Calculated properties

SnPt2Se6 (C2/m)
functional: PET-MAD-S 1.6+D3(BJ) (machine-learned potential)
enthalpy of formation: -0.5 eV atom⁻¹

TiCoNi4Al8 (P2/m)
functional: MACE-MPA-0 (machine-learned potential)
enthalpy of formation: -0.5 eV atom⁻¹

In5AlAs6 (Pm)
functional: vdW-DF
remark: doubtful: it includes the strain energy of another functional's geometry
enthalpy of formation: -0.3 eV atom⁻¹

Fe7Ni (Cmmm)
functional: r²SCAN
remark: doubtful: it includes the strain energy of another functional's geometry
enthalpy of formation: 0.0 eV atom⁻¹